At the one-shot HSE06 on r2SCAN+rVV10 orbitals and geometries level, an unsupported (010) nanosheet comprising 6 cationic layers of orthorhombic Pca21-HfO2 (polar axis c, with 2 HF taken up on each face per 26 Å² cell) (remark: not checked against measurements; sensitive to the arrangement of H; the k-mesh can miss a band edge) shows an electron affinity measured from the bulk EC to the mean of the two surface vacuum levels of 2.37 eV.